| Crystal | Space group | Case | Functional | Average volume per atom [A^3/atom] |
|---|---|---|---|---|
| Ga₂Al₆N₄Sb₃As | No. 8 | - | PBEsol | 18.1 |
| In₈Al₂P₈BiSb | No. 6 | -2% biaxial strain in the (010) plane | PBEsol | 25.8 |
| TiMoIrSi3 | Amm2 | - | PBEsol | 14.0 |
| Ga₂AlB₂N₅ | No. 160 | - | r2SCAN | 9.0 |
| ZnAl₂SiN₄ | No. 6 | - | PBEsol | 10.4 |
| Ni₈CuRhAl₁₀ | No. 139 | +1.5% biaxial strain in the (001) plane | r2SCAN | 12.1 |
| LaAu₂CdGa₂ | No. 164 | - | PBEsol | 20.5 |
| chalcopyrite CuTlTe₂ | - | - | r2SCAN | 31.4 |